DFT results

An ordered monolayer of the sulfonic acid C10H5F17O3S (R-SO3H → RSO3* + H*, R = 1H,1H,2H,2H-perfluorodecyl, H* on a surface anion) on clean GaN(10-10) (2.43 molecules per nm², 2 per cell) was studied in rev-vdW-DF2, where its total number of gauche linkages in the tails equals 1 per cell, its mean count of surface attachment bonds equals 2 per molecule and its mean bonding distance between oxygen in the molecule and gallium in the surface equals 2.01 Å.
The La$_\text{Zr}$-V$_\text{O}$ complex in ordered Hf$_{0.5}$Zr$_{0.5}$O$_2$ [Pc] (on the O site with 1 Hf + 2 Zr neighbours at a mean 2.11 Å, net spin 1 μB at charge -2 and 0 μB at charge -3) was studied in DD-r²SCAN + one-dimensional multiphonon theory with HSE06 coupling (remark: one charge is never the lowest (negative U); such values missed their lab check badly, and real capture can be far faster), where its direct multiphonon electron capture cross-section at room temperature, charge state -2 equals 1.4e-18 cm².
The ligand transfer F* + AlCl2(CH3) → Cl* + AlFCl(CH3), which hands Cl to a top Mg atom (originally bonded to 5 F) on MgF2(110) (1.58 nm² cell) was studied in r²SCAN+rVV10 (remark: the ligand ends on another atom), where its ΔZPE of reaction (separated reactants → separated products) equals 0.00 eV.
a Si dangling bond (backed by three C) with added O near the interface of nitrided SiO2 on the polar faces of 4H-SiC (0.7 Å into the 4H-SiC from interface 1, the Si face, (0001), of 4H-SiC against nitrided SiO2) was studied in HSE (remark: one site in one model; the site was built around H, so may be tight; a lower structure may be missing; the passivant also bonds to other atoms; a nearby site is lower; a lower state of another sort isn't counted; not checked against measurements), where its dissociation energy for release of a free O atom, defect charge q = +1 in both initial and final states equals 3.13 eV.
The reaction O-H* + SiH2(NEt2)2 → O-SiH2(NEt2)* + HNEt2 (first ligand exchange) on hydroxylated m-HfO$_2$ ((-111)) with surface densities of 2.3 terminal OH, 2.3 bridging OH and 2.3 H$_2$O per nm² (1.31 nm² cell) was studied in rev-vdW-DF2//r²SCAN+rVV10 (remark: r2SCAN+rVV10 missed its lab check on barriers; a lower path may exist; other bonds change too), where its surface reaction barrier from the adsorbed reactant, E$_{act}$ equals 1.13 eV, its ΔE$_{TS}$ with reactants at infinite separation as reference equals 0.25 eV, its reverse barrier height with respect to an intermediate equals 1.40 eV and its overall activation energy, largest rise from any state to a later one, with desorption included equals 1.13 eV.
an O vacancy near the interface of amorphous HfO2 on amorphous SiO2 (1.3 Å into the amorphous HfO2 from interface 2, total charge +1, reaction: H in the O vacancy → the vacancy + H on a nearby anion) was studied in HSE06 + transition-state theory with a kT/h prefactor (remark: one path at one site in one model; not checked against measurements), where its lg(k$_f$/s⁻¹), ZPE-corrected, at 125 °C equals -23.1 and its lg(k$_f$/s⁻¹), ZPE-corrected, at 400 °C equals -8.2.
Within r²SCAN+rVV10, H diffusion along the coincidence interface of Mo(110) with two sheets of graphene (matched at 16:22 surface cells, rotated by 6.2°, graphene strained by -0.1% and -2.6%) (remark: the same calculation in r2SCAN missed its lab check; an idealized interface) is found to have an interstitial H migration energy along [-111] of 0.85 eV and an interstitial H migration energy along [1-12] of 0.85 eV.
Within harmonic transition-state theory on rev-vdW-DF2, the reaction N2H4* → 2 NH2* on Ru(0001) precovered with 1.9 chd per nm² (1.59 nm² cell, chd: 1,3-cyclohexadiene) (remark: this method missed its lab check on clean surfaces' barriers; any barrier to entering the layer is left out) is found to have a log10 of the reactive sticking probability at 300 °C, assuming no blocking by the layer of 0.0.
Within HSE, the B$_\text{N}$-Si$_\text{B}$ complex in h-boron nitride [P6$_3$/mmc] (at the measured lattice, charge 0, spin 1/2, about Cs symmetry, nucleus: Si with 2 N at 1.66 Å and 1 B at 1.76 Å, part of the defect, 1.76 Å from the atom with the most spin) (remark: the isotropic part lacks core polarization) is found to have a weakest principal silicon-29 hyperfine coupling of 5.91 MHz, a median-magnitude eigenvalue of A(²⁹Si) of 10.5 MHz and a ²⁹Si principal hyperfine coupling constant of largest magnitude of -49.9 MHz.
Within HISS, Cu on Sn's site in rutile SnO2 [P42/mnm] (net spin 3 μB at charge 0 and 2 μB at charge -1) (remark: the spin is unsure) is found to have a mass-weighted structural difference ΔQ = (Σ m$_i$ ΔR_i²)^½ between charge states 0 and -1 of 2.90 amu^½ Å and a maximum displacement of any atom between the q = 0 and q = -1 geometries of 0.16 Å.
Within HSE, a near-interfacial Ti_i defect in the SiO$_2$-on-Si(001) structure (model #2) (1.0 Å into the Si from interface 1, bonded to 3 O + 1 Si at charge +2, bonded to 3 O + 1 Si at charge -1) (remark: one site in one model) is found to have a total spin magnetic moment (q = +2) of 0.00 μB, a shortest bond length of the Ti atom, to O, charge state +2 of 1.730 Å and a partial charge of the titanium atom from intrinsic atomic orbitals, charge state +2 of 1.38 e.
Within HSE, an interface-adjacent O interstitial in the Al$_2$O$_3$/GaN(0001) heterostructure (2.9 Å into the amorphous Al2O3 from interface 2, the N face, (000-1), of GaN against Al2O3, bonded to 2 Al + 1 O at charge 0, bonded to 4 Al at charge -2) (remark: one site in one model; a metastable level; its depth differs with its charge; this method missed its lab check; includes rebonding) is found to have a mass-weighted atomic displacement on charge capture or emission, ΔQ (0/-1) of 15.9 amu^½ Å.
A C atom (in C2H5Ga; bonded to 3 H and C) of reacted GaEt3 (split into C2H5Ga (on Ta), C2H5 (on Ta), C2H4 (on Ta) and H (on Ta)) on bare Ta(110) surface (coverage 0.81 per nm²) was studied in PBEsol ΔSCF on r²SCAN+rVV10 geometries (remark: not checked against measurements; other products may be lower; the hole is probably overscreened in this small cell; a charge-transfer final state, so the main line may lie higher), where its C 1s CLS (reference: C bonded to 3 H and C in gas-phase Et3Ga, work function φ of the adsorbate-free surface added) equals -0.57 eV.
Within HSE, the Ge$_\text{C}$-N$_\text{C}$ complex in diamond (carbon) (charge 0, spin 1/2, about Cs symmetry, nucleus: C with 4 C at 1.53 to 1.55 Å, 2.34 Å from the atom with the most spin, mean of 2 alike) is found to have a ¹³C isotropic hyperfine parameter a$_{iso}$ of 40.8 MHz, a dipolar ¹³C hyperfine coupling constant T (A∥ = a$_{iso}$ + 2T) of 3.38 MHz, a ∫(ρ↑ − ρ↓) dV over the atom's Voronoi cell of 0.032 electrons, a N$_s$↑ − N$_s$↓ in the atom's PAW sphere of 0.006 electrons and a PAW-sphere p spin population of the atom of 0.015 electrons.
Within HSE06 on r²SCAN geometries, an extra Co atom in amorphous Si4O5N2 (charge 0, mean over cells) (remark: not checked against measurements; a learned potential made the glass; charge or spin leaves the guest in some cells; an electronic state is unsure; a lower path may be missing) is found to have a migration energy barrier to a distance of 10 Å, referenced to the lowest site of 2.07 eV.
Al on Ge's site next to F on O's site in rutile GeO2 [P42/mnm] (in its lowest form at each charge) was studied in HSE (remark: not checked against measurements), where its V$_{rel}$ (q = 0) equals 0.8 Å³, its slope of the defect formation energy versus biaxial strain in the (001) plane (tensile positive) for charge state 0 equals -32 meV/% and its dE_f/dε (uniaxial stress ∥ [100], tensile ε > 0, q = 0) equals -9 meV/%.
Within r²SCAN, one F atom captured by the Nb monovacancy in diniobium nitride [P-31m] (F next to 3 Nb and 3 N, including the vacancy's formation, F taken from F2 gas, removed Nb referred to the pure element) (remark: not checked against measurements) is found to have a solution energy without ZPE correction of -0.30 eV and a zero-point-corrected energy of solution ΔE$_{sol}$ of -0.27 eV.
titanium dioxide [P4$_2$/mnm] (rutile-type structure, in tension along [001], other stresses relaxed) was studied in r²SCAN (remark: past the first instability in r2SCAN), where its minimum acoustic wave modulus ρv_min² (1% strain in tension) equals 48.1 GPa, its minimum acoustic wave modulus ρv_min² (2.5% strain in tension) equals 51.1 GPa, its minimum acoustic wave modulus ρv_min² (5% strain in tension) equals 53.9 GPa, its minimum acoustic wave modulus ρv_min² (10% strain in tension) equals 55.6 GPa, its minimum acoustic wave modulus ρv_min² (17.5% strain in tension) equals 43.5 GPa and its minimum acoustic wave modulus ρv_min² (27.5% strain in tension) equals -23.8 GPa.
Within LAK on r²SCAN geometries, Te-substituted GaP (F-43m, P-site dopant fraction 6.25%, dopant concentration 1.5×10²¹ cm⁻³) (periodic array of neutral dopants, at the undoped r2SCAN lattice, no spin-orbit coupling) (remark: not checked against measurements) is found to have a root-mean-square matrix element for electron scattering by dopants, multiplied by the cell volume, at wavevector transfer 1.15 Å⁻¹ and 0.03 eV from the band edge of 90 eV Å³.
Within RPBE on r²SCAN geometries, vacancy-mediated migration of Bi in tantalum diboride [P6/mmm] (on Ta's site, paired with a vacancy of Ta) (remark: not checked against measurements) is found to have a vacancy–solute binding energy, positive for attraction of 0.33 eV.
A Ga atom (bonded to 4 O at 1.81 to 1.95 Å; 2.4 Å from the defect's centre; 4.0 Å into the β-Ga2O3 from the interface) at interstitial H (charge +1; 4.0 Å into the β-Ga2O3 from the interface) in a stack of β-phase Ga$_2$O$_3$(-201) with an amorphous Al$_2$O$_3$ overlayer was studied in PBEsol ΔSCF on HSE06 geometries (remark: atoms' shifts narrowly missed their lab check; one small model of the interface; the glass has partly ordered), where its XPS binding-energy shift of Ga 2p from the same atom's defect-free value equals 0.66 eV, its Ga 2p initial-state shift referenced to the same atom without the defect equals 0.66 eV and its final-state component of the Ga 2p CLS vs. the same atom in the defect-free cell equals 0.00 eV.
The 11 O atoms (those within 4 Å of the defect) at an O vacancy (charge 0; the missing O was bonded to 2 Ga and 2 Zn; nearest metals Ga at 1.5 Å, Zn at 1.6 Å, Zn at 2.3 Å, Ga at 2.7 Å and Ga at 3.5 Å) in amorphous In-Ga-Zn oxide (In:Ga:Zn = 1:3:6) was studied in r²SCAN (remark: not checked against measurements; a learned potential made the glass), where its mean initial-state chemical shift in O 1s binding energy with respect to the same sites in the defect-free host equals -0.06 eV.
N3≡Ga• + NH$_2$ near the polar-face SiO$_2$/GaN interface (0.7 Å into the GaN from interface 1, the Ga face, (0001), of GaN against SiO2) was studied in r²SCAN (remark: one site in one model; the site was built around H, so may be tight; a lower structure may be missing; its depth differs with its charge; not checked against measurements), where its binding energy (positive if bound) relative to a free NH$_2$ radical, charge +1 before and after equals 1.69 eV.
The 13 non-hydroxyl O atoms (those within 4 Å of the defect) at interstitial H (charge +1; as a hydroxyl; nearest metals In at 2.5 Å, In at 2.6 Å, In at 2.7 Å, In at 2.7 Å and Ga at 3.2 Å) in a-In-Ga-O (cation ratio In:Ga = 2:1) was studied in r²SCAN (remark: not checked against measurements; a learned potential made the glass; without the cell's charged background, about 0.2 eV higher per unit of positive charge), where its mean initial-state chemical shift in O 1s binding energy with respect to the same sites in the defect-free host equals 0.02 eV.